Simulation summary

The reaction Si-CH3 + HF → Si-F + CH4 of one molecule with one Si-CH3 bond in amorphous porous organosilicate (SiCOH) with a 2:3 molar ratio of methyl groups to silicon (Si$_{27}$C$_{18}$O$_{45}$H$_{54}$ structural model) (single typical site: bond length 1.84 Å, Si under attack with 3 O and 1 C neighbors, departing C with 3 H and 1 Si neighbors and angles to the bond of 111°, 111° and 111°) was studied in PBE0-D3(BJ) on r2SCAN+rVV10 geometries (remark: the same calculation in r2SCAN+rVV10 missed its lab check on reaction energies; the glass is a bond-switching model), where its E(reacted glass) + E(gas-phase by-product) − E(pristine glass) − E(gas-phase reactant) equals -1.35 eV. Within r2SCAN+rVV10, the 8-formula-unit BaTiO$_{3}$ perovskite supercell with 2 Zr substituted for Ti (single stress-free SQS cell, Cm) (remark: not checked against measurements) is found to have a maximum atomic displacement of O relative to its ideal position of 0.10 Å. Within DFT-LDA, a NaCl-type SrO–BaO superlattice with (110) orientation (2 and 1 cation planes in turn, stress-free, space group Immm, pseudocubic axes a ≤ b) (remark: the same calculation in PBEsol on the r2SCAN+rVV10 structure missed its lab check) is found to have an ε$_{∞}$,aa of 4.03, an optical dielectric constant along the b axis of 4.03 and an ε$_{∞}$ along c of 4.06. Within HSE06 (partly with r2SCAN force constants) + T-matrix and Boltzmann transport, gold replacing silicon in 4H-SiC (4H, Si(h) site, neutral charge state, 3 unpaired electrons, defect concentration 1×10²⁰ cm⁻³, T = 300 K, RTA) (remark: the same calculation in r2SCAN missed its lab check; leaves out scattering by the defect's spin or reorientation; from a small supercell, whose images affect the defect strongly) is found to have a cut-off frequency below which phonon modes account for 50% of the lattice heat conduction of 6.1 THz and a phonon mean-free-path threshold below which 50% of heat conduction occurs of 110 nm. Within r2SCAN meta-GGA, an O atom (bonded to 3 Ga; 3.03 Å from the defect) at interstitial H (charge +1; as a hydroxyl; nearest metals Ga at 2.4 Å, Ga at 2.5 Å, Ga at 2.5 Å, Ga at 2.7 Å and Ga at 2.8 Å) in amorphous Ga$_{2}$O$_{3}$ (a-Ga$_{2}$O$_{3}$) (remark: such values missed their lab check; a learned potential made the glass) is found to have a C_Q(¹⁷O) of 5.65 MHz and an electric-field-gradient (EFG) asymmetry η of 0.24. Within transition-state theory on rev-vdW-DF2//r2SCAN+rVV10, the reaction O-H* + Ta(NtBu)(NMe2)3 → O-Ta(NHtBu)(NMe2)3* (Ta(NtBu)(NMe2)3 = (tert-butylimido)tris(dimethylamido)tantalum) on SiOCH model surface of methylated a-SiO$_{2}$ (2.8 Si-CH$_{3}$/nm², 1.4 OH/nm²) (lateral cell area 1.45 nm², under 10 Pa of gas) (remark: this method missed its lab check on sticking probabilities; one patch of a glass that a learned potential made; the slab may have a lower form; with estimated vibrations) is found to have a decadic logarithm of the rate coefficient in s⁻¹ for reaction out of the adsorbed state at 250 °C of 11.4. Within DD-PBE0 + transition-state theory with r2SCAN prefactors, a single H$_{2}$ molecule in an interstitial position in amorphous InGaZnO$_{4}$ cooled from the melt at 3 K/ps (mean over near-void sites) (remark: a learned potential made the glass; not checked against measurements) is found to have a log10 of the per-second rate, lowest barrier, for H$_{2}$ → metal-site H + hydroxyl at charge 0 and 100 °C of 4.7, a log10 of the per-second rate, lowest barrier, for H$_{2}$ → metal-site H + hydroxyl at charge 0 and 250 °C of 6.8 and a log10 of the per-second rate, lowest barrier, for H$_{2}$ → metal-site H + hydroxyl at charge 0 and 400 °C of 8.0. Boron replacing nitrogen in monoclinic Al$_{7}$ScN$_{8}$ (Cm) (ordered alloy, Wyckoff position 2a, coordinated by 4 Al at an average distance of 1.94 Å) was studied in HSE06 hybrid DFT, where its zero-phonon line energy E$_{ZPL}$ for capture of an electron by the defect with charge 0 equals 2.70 eV, its structural relaxation energy after a defect of charge 0 captures an electron equals 0.85 eV, its mean phonon energy E$_{ph}$ for capture of an electron by the 0 charge state equals 72 meV, its HR factor S, lower limit (e⁻ capture, charge state 0) equals 11.8, its classical energy barrier to non-radiative electron capture by the defect in charge state 0 equals 1.02 eV and its peak photon energy emitted if electron capture by the 0 charge state is radiative equals 1.86 eV. A surface Al atom (bonded to 8 Al, and to O of the adsorbate; level with the adsorbate-free surface's top heavy atom; one of 2 alike) beside the adsorbed product of the step MoO2Cl2 → MoOCl2* + O* on bare Al(111) (coverage 0.91 per nm²) was studied in PBEsol ΔSCF on r2SCAN+rVV10 geometries (remark: its lab check passed, but had no case like this; the product may have lower forms), where its Al 2p3/2 core-level binding energy relative to E$_{F}$ (calibrated against one experimental peak) equals 73.10 eV and its Al 2p3/2 relative binding energy (substrate line set to zero) equals 0.46 eV. Within ωB97M-V//ωB97X-D3(BJ), the gas-phase dissociation InMeF(dmp) → InMe(dmp) + F (dmp: 3-dimethylaminopropyl) (remark: not checked against measurements) is found to have a D_0 of 5.48 eV. Within scalar-relativistic r2SCAN, a pair of neutral Ca and Pt atoms in vacuum (lowest electronic state found, positive when Pt carries the partial positive charge) is found to have a dipole moment with the atoms 0.7 Å apart of -2.67 D, a dipole moment with the atoms 0.8 Å apart of -1.60 D, a dipole moment with the atoms 0.9 Å apart of -2.08 D, a dipole moment with the atoms 1 Å apart of -3.03 D, a dipole moment with the atoms 1.1 Å apart of -4.03 D and a dipole moment with the atoms 1.2 Å apart of -4.86 D. Within HSE06 + Boltzmann transport with a constant mean free path, hexagonal RuTiP (P$\bar{6}$2m) (crystal structure from r2SCAN) (remark: the same calculation in r2SCAN missed its lab check; so anisotropic that a polycrystal's value can lie far from the mean) is found to have a Hall carrier density at 295 K from the absolute value of the average Hall coefficient of 1.13 ×10²² cm⁻³ and a Hall mobility per nanometre of carrier mean free path (T = 295 K) of 2.71 cm²/Vs.